Calculated properties

Compound, Symmetry, Case, Theory, Remark, Result
gaseous WFCl5, -, name: pentachlorofluorotungsten, binary-encounter-Bethe (BEB) theory on G0W0 levels//ωB97X-D3(BJ), not checked against measurements, ⟨σ_ion v⟩ for Maxwellian electrons at kT_e = 2 eV 3.4e-16 m³/s; ⟨σ_ion v⟩ for Maxwellian electrons at kT_e = 3 eV 3.6e-15 m³/s; ⟨σ_ion v⟩ for Maxwellian electrons at kT_e = 5 eV 2.7e-14 m³/s; ⟨σ_ion v⟩ for Maxwellian electrons at kT_e = 10 eV 1.5e-13 m³/s
cubic BAs, -, "P in an interstitial position, charge +1, no free-carrier scattering, 1e20 defects/cm³", r2SCAN + T-matrix and Boltzmann transport, this method missed its lab check on dopants that give free carriers, mean phonon-defect scattering rate τ⁻¹ at 1.5 THz from the force-constant perturbation V_K alone 19 ns⁻¹; mean phonon-defect scattering rate τ⁻¹ at 2 THz from the force-constant perturbation V_K alone 190 ns⁻¹; mean phonon-defect scattering rate τ⁻¹ at 3 THz from the force-constant perturbation V_K alone 77 ns⁻¹; mean phonon-defect scattering rate τ⁻¹ at 4 THz from the force-constant perturbation V_K alone 83 ns⁻¹; mean phonon-defect scattering rate τ⁻¹ at 6 THz from the force-constant perturbation V_K alone 79 ns⁻¹; mean phonon-defect scattering rate τ⁻¹ at 8 THz from the force-constant perturbation V_K alone 76 ns⁻¹
amorphous In-Zn oxide (In:Zn = 2:1), -, "O atom (bonded to 1 In and 3 Zn; 3.10 Å from the defect) at an O vacancy holding one H (charge -1; as H on metal; the missing O was bonded to 2 In and 2 Zn; nearest metals Zn at 1.8 Å, In at 1.8 Å, Zn at 2.3 Å, In at 2.3 Å and Zn at 3.3 Å)", r2SCAN, "such values missed their lab check; a learned potential made the glass; the structure isn't a minimum in HSE06; it may ionize in a larger cell; metals trap two of the electrons, and in HSE06 such forms are almost never as stable as charge +1; the sign means little, as η is near 1", ¹⁷O quadrupolar coupling constant C_Q -2.16 MHz; asymmetry η_Q of the quadrupole coupling tensor 0.95
TiSi, "Pnma, #62", P bound to the Si vacancy, PBEsol on rescaled r2SCAN geometries, not checked against measurements, base-10 logarithm of the number of vacancies per host atom needed to bind half of the phosphorus atoms at 100 °C -83.9; base-10 logarithm of the number of vacancies per host atom needed to bind half of the phosphorus atoms at 400 °C -46.7; base-10 logarithm of the number of vacancies per host atom needed to bind half of the phosphorus atoms at 800 °C -29.4
reaction Ir(C2H4)2(acac)* → Ir(CH3C(O)CC(CH3)O)(C2H4)2* + H* on Ir(211) precovered with 4.4 Al per nm², -, "1.82 nm² cell, acac: acetylacetonate", optB88-vdW//rev-vdW-DF2, "the same calculation in rev-vdW-DF2 missed its lab check on clean surfaces' barriers; an adsorbed state may be short-lived; the barrier may be far too high, as the path may not begin at the reactant's lowest pose", activation barrier relative to the adsorbed reactant 0.55 eV
Zn diffusion along the (10-13)[1-210] symmetric tilt grain boundary in hcp Ru, -, -, RPBE, the same calculation in r2SCAN missed its lab check, energy of substitutional Zn relative to the lowest-energy Zn configuration there 0.00 eV; substitutional zinc–ruthenium vacancy pair energy relative to the most stable zinc state there 1.64 eV
amorphous In-Ga-O with In:Ga = 2:1, -, "O atom (bonded to 3 In and 1 Ga; 3.85 Å from the defect) at an O vacancy holding two H (charge +2; as one H on metal and a hydroxyl; the missing O was bonded to 1 In and 2 Ga; nearest metals Ga at 1.8 Å, Ga at 2.0 Å, In at 2.6 Å, In at 3.3 Å and In at 3.3 Å)", HSE06 on r2SCAN geometries, "such values missed their lab check; a learned potential made the glass; includes a lasting rearrangement of the glass; the sign means little, as η is near 1", ¹⁷O quadrupolar coupling constant C_Q 2.67 MHz
hydroxylated (-111) surface of monoclinic ZrO2 with 4.5 bridging OH groups per nm², -, "S atom (bonded to H and C, and to Zr of the surface; donating an H bond to O) of intact adsorbed HexSH, coverage 0.75 per nm²", r2SCAN+rVV10, "at best metastable, as a reacted form is lower", length of the S–H bond 1.35 Å; length of the S–C bond 1.83 Å; r(S_ads–Zr_surf) 2.91 Å; H···O hydrogen-bond length (as donor) 2.26 Å; height h above the top non-H atom of the adsorbate-free slab 1.3 Å
zinc-blende GaAs, F-43m, "As on Ga's site next to Be on Ga's site, charge +1, Cs symmetry", RPBE at r2SCAN's lattice, -, average distance between the defect Be and its 4 neighbouring As atoms in a supercell of 64 lattice sites sampled at a single k-point 2.267 Å
"gaseous Zr(C16H29Si)(C7H7) (C16H29Si has SMILES Cc1c(C(C)C)c(C(C)C)c(C)[c-]1[Si](C)(C)C, C7H7 has SMILES C1=CC=C[CH-]C=C1)", -, "from the crystal with space group Cmce, 4 formula units per primitive cell", rev-vdW-DF2, -, net dipole moment 2.92 D; ⟨Zr–C⟩ 2.419 Å
bare Al(111), -, "band of the Al-Cl stretch of Cl bonded to Al (one mode per cell) at the reacting site before the step MoCl4* → MoCl3* + Cl* (earlier: MoCl5 dissociates at its bond to Cl), 1.1 nm² cell", r2SCAN+rVV10, -, avg. bond length (stretching bonds) 2.170 Å; bond-parallel Cartesian force constant k_∥ between the two bonded atoms 10.2 eV/Å²
amorphous phase of In-Ga-Zn-O with 2:3:1 cation stoichiometry, -, "O atom (bonded to 1 In, 1 Ga and 2 Zn; 3.93 Å from the defect) at interstitial H (charge -1; as H on metal; nearest metals In at 1.9 Å, In at 2.0 Å, Ga at 3.0 Å, Ga at 3.2 Å and In at 3.4 Å)", LAK on r2SCAN geometries, such values missed their lab check; a learned potential made the glass; the structure isn't a minimum in HSE06; usually not the lowest form at this charge, ¹⁷O quadrupolar coupling constant C_Q -2.93 MHz
Ni2Al3, "P-3m1, #164", "Rh diffusing by the vacancy mechanism, on Al's site, paired with a vacancy of Al, rich limits set by the pure elements or spontaneous vacancies, ignoring other compounds", RPBE on r2SCAN geometries, the same calculation in r2SCAN missed its lab check; diffusion in real samples may be far faster, Q with thermal equilibrium vacancies (Ni-rich limit) 2.71 eV; Q with thermal equilibrium vacancies (Al-rich limit) 3.70 eV
Hf_i in amorphous Si3N4, -, "charge 0, mean over cells", PBEsol on r2SCAN geometries, not checked against measurements; a learned potential made the glass; the guest binds to a flaw of the glass in some cells; a lower path may be missing, migration barrier over 10 Å from the lowest-energy site 5.48 eV
"Ge(111) with a full layer of Br, one on each top Ge atom", -, "etch step (*Ge)2GeBr2 + H2O(g) → (*Ge)GeBr2(OH) + *GeH (H2O breaking the Ge-Ge back bond; once the site has reacted with 1 Br2), 1.25 nm² cell", HSE06-D3(BJ)//r2SCAN+rVV10, r2SCAN+rVV10 missed its lab check on barriers; a barrierless path may exist; a higher saddle may lie on the way; an adsorbed atom starts beneath the surface; includes the strain of a crowded layer; its electronic state is in doubt; other bonds change too; the saddle covers only a later part of the step, ΔE‡ relative to the initial state 0.80 eV; energy of the TS referenced to the separated reactants -0.94 eV
amorphous Ga-Zn-O with Ga:Zn = 5:1, -, "O atom (bonded to 3 Ga; 3.09 Å from the defect) at an O vacancy with one H 2.2 Å away (charge -1; as H on metal; the missing O was bonded to 2 Ga and 1 Zn; the metals nearest to the vacant site are Ga at 1.6 Å, Ga at 1.7 Å, Zn at 2.4 Å, Ga at 3.0 Å and Ga at 3.1 Å)", HSE06 on r2SCAN geometries, such values missed their lab check; a learned potential made the glass; metals trap two of the electrons, ¹⁷O quadrupolar coupling constant C_Q 3.77 MHz
the reaction AlH3(N(CH3)3)* → AlH3* + N(CH3)3* on Mo(110) precovered with 5.3 Br per nm², -, 1.12 nm² cell, rev-vdW-DF2, "this method missed its lab check on clean surfaces' barriers; the layer rearranges into a higher form than its reference, and a lower one may exist; it may split as it lands; only an estimate, as no saddle converged", activation barrier relative to the adsorbed reactant 1.75 eV
rhombohedral perovskite LaAlO3, -, "N–N complex (N_O–N_O), in its lowest form at each charge", DD-r2SCAN, "rough, as the host's stress is far from linear; the supercell may bias an open shell's anisotropy; not checked against measurements", "strain derivative of the defect formation energy, dE_f/dε, for biaxial tension in the (001) plane, q = +3, E_F at the VBM -304 meV/%; strain derivative of the defect formation energy for uniaxial stress along [100] (tensile strain positive), charge state +3, E_F at the VBM, minimum over defect orientations -83 meV/%; maximum strain derivative of the defect formation energy over orientations, uniaxial tension along [100], charge state +3, Fermi level at the VBM -53 meV/%"
rutile GeO2, P42/mnm, "Os on Ge's site, net spin 3 μB at charge +1 and 2 μB at charge 0", HISS, "the spin is unsure; such barriers missed their lab check, and real ones can be far lower", "classical electron-capture energy barrier from the crossing of the configuration-coordinate curves, initial charge +1 1.37 eV; E_b (Marcus), electron capture, q = +1 1.35 eV; classical barrier to hole trapping by the defect in charge state 0, from configuration-coordinate curves 0.65 eV; ΔE_b for h⁺ capture (Marcus), initial charge state 0 0.63 eV"
AlN, -, "Zr–vacancy complex (Zr_Al–V_Al), charge 0, spin 1, about Cs symmetry, nucleus: N with 4 Al at 1.88 to 1.90 Å, 2.91 Å from the atom with the most spin, mean of 2 alike", DD-PBE0 on HSE06 geometries, -, a_iso(¹⁴N) 1.86 MHz; nitrogen-14 anisotropic hyperfine parameter (A∥ − a)/2 0.98 MHz; ¹⁴N nuclear quadrupole coupling constant -0.06 MHz; Voronoi spin population of the atom 0.033 electrons
reaction Si2Cl6* → 2 SiCl3* on Ni-terminated δ-Ni2Si(100) (axes b < a < c) precovered with 1.9 CH2CHCH2 per nm², -, 1.05 nm² cell, optB88-vdW//rev-vdW-DF2, "the same calculation in rev-vdW-DF2 missed its lab check on clean surfaces' barriers; the barrier may be too high, as the path starts above the reactants' lowest state; the layer rearranges into a higher form than its reference, and a lower one may exist; the clean surface's value is doubtful; it binds differently on the clean surface", "transition-state destabilisation relative to the clean surface, both energies referenced to the gas (positive = less stable) 1.05 eV"
a single Ag adatom on V(110), -, -, transition-state theory on PBEsol, the same calculation in r2SCAN+rVV10 missed its lab check on barriers, k_hop per path along the easiest direction (T = 25 °C) 7.7e+08 s⁻¹; k_hop per path along the easiest direction (T = 100 °C) 3.4e+09 s⁻¹; k_hop per path along the easiest direction (T = 250 °C) 1.8e+10 s⁻¹; k_hop per path along the easiest direction (T = 400 °C) 4.6e+10 s⁻¹
amorphous Ga-Zn-O with Ga:Zn = 2:1, -, "O atom (neighbours Ga at 1.81 Å (which has 4 O), Ga at 1.86 Å (4 O), Zn at 1.99 Å (4 O)), defect-free, quenched sample 6", HSE06 ΔSCF on r2SCAN geometries, not checked against measurements; a learned potential made the glass, XPS chemical shift ΔE_b of the O 1s level relative to its mean in the defect-free film 0.22 eV
monoclinic HfO2, -, "La–N complex (La_Hf–N_O), charge -1, spin 1/2, on the O site with 4 Hf at a mean 2.20 Å, about C1 symmetry, nucleus: La with 6 O at 2.23 to 2.44 Å and 1 N at 2.42 Å, part of the defect, 2.42 Å from the atom with the most spin", HSE06, this charge is never the stable one; the isotropic part lacks core polarization, isotropic part of the ¹³⁹La hyperfine tensor 165 MHz; axial component T of the ¹³⁹La A-tensor (A∥ = a_iso + 2T) 73.0 MHz
an O vacancy near the interface of amorphous SiO2 on β-Ga2O3(010), -, "0.9 Å into the β-Ga2O3 from interface 1, at a site bonded to 3 Ga, Fermi level at the VBM of β-Ga2O3, against O2 molecules", HISS, one site in one model; not checked against measurements, "formation energy, charge state +2 -2.42 eV; formation energy, charge state +1 1.39 eV; formation energy, charge state 0 4.73 eV"
amorphous SiOₓ (x = 1.75) containing one interstitial Co atom, -, "charge 0, mean over cells' lowest sites", HSE06 on r2SCAN geometries, not checked against measurements; the glass is a bond-switching model, solution energy referenced to the isolated Co atom -0.47 eV
Ag, "Fm-3m, #225", "Ar_Ag at the 1/2⟨110⟩ edge dislocation, Burgers vector 1/2⟨110⟩, line along ⟨112⟩, glide plane (111), one defect per 9.9 Å of line", r2SCAN on PBEsol geometries, this method missed its lab check, "segregation energy to the dislocation, sign chosen so that positive means attraction 0.51 eV"
AlAs, F-43m, "under a constant hydrostatic pressure of 4 GPa, in tension along [100], other stresses relaxed, stress and strain counted from the hydrostatic state", RPBE, not checked against measurements; in r2SCAN an instability sets in before the peak, tensile σ_ideal (first true-stress peak) 23.9 GPa; engineering strain at the peak of the tensile stress–strain curve 30 %
amorphous In-Zn-O with In:Zn = 1:2, -, "O atom (bonded to 2 In and 2 Zn; 2.77 Å from the defect) at an O vacancy (charge +2; the missing O was bonded to 2 In and 2 Zn; nearest metals Zn at 2.2 Å, In at 2.5 Å, Zn at 2.6 Å, In at 2.6 Å and Zn at 3.3 Å)", r2SCAN, such values missed their lab check; a learned potential made the glass, ¹⁷O quadrupolar coupling constant C_Q -2.02 MHz; asymmetry η_Q of the quadrupole coupling tensor 0.54
(CH3)2NNH2* → CH3N(CH2)NH2* + H* on Rh(111) precovered with 6.0 Cl/nm², -, 1.01 nm² cell, harmonic transition-state theory on r2SCAN+rVV10//rev-vdW-DF2, "the same calculation in rev-vdW-DF2 missed its lab check on clean surfaces' barriers; the slab's lower magnetic state isn't used; may be too fast, as any rise to the separated fragments isn't counted", log₁₀ of the forward rate constant k_f (s⁻¹) at 200 °C 7.4; log₁₀ of the forward rate constant k_f (s⁻¹) at 300 °C 8.4; log₁₀ of the forward rate constant k_f (s⁻¹) at 400 °C 9.1
hydroxylated α-Al2O3 (0001) facet with bridge-bonded OH at a surface concentration of 15.3/nm², -, "Ti atom (in ClTi; bonded to Cl, and to 3 O of the surface) of the adsorbed product of the step O-H* + (O)2TiCl2* → (O)3TiCl* + HCl (earlier: TiCl4 binds at O-H and loses Cl as HCl, then the grafted group loses Cl as HCl to another O-H), coverage 0.73 per nm²", r2SCAN ΔSCF on r2SCAN+rVV10 geometries, not checked against measurements; the product may have lower forms; less sure for a transition metal in a compound, initial-state contribution to the titanium 2p3/2 chemical shift from titanium with 4 bonded chlorine neighbours in TiCl4 vapour -3.02 eV
pre-reaction complex for the gas-phase abstraction reaction RhCl3 + GeH3 → RhCl2 + GeH3Cl, -, doublet, PBE0-D3(BJ)//ωB97X-D3(BJ), not checked against measurements; a ground state's spin is unsure, "H_rel (298 K, separated reactants as zero) -251.7 kJ mol⁻¹"